Computed values

| formula | space group | system | method | result |
|---|---|---|---|---|
| Bi2Se2Te | - | sheet, two layers, parallel, Se over Se | DFT-r2SCAN | electron affinity 4.69 eV |
| K$_2$Cu$_2$MnCdS$_4$ | #115 | periodic 2/2 multilayer | DFT-PBEsol | volume 20.6 Å³ per atom |